{"compound": "CoAu", "space_group": "P4/mmm, #123", "method": "PBEsol", "mean atomic volume [Å3/atom]": 14}